According to PET-MAD-S 1.6 (machine-learned potential), rhombohedral BaSr2Mg2In2 (R-3m, no. 166) has a bulk modulus of 23 GPa.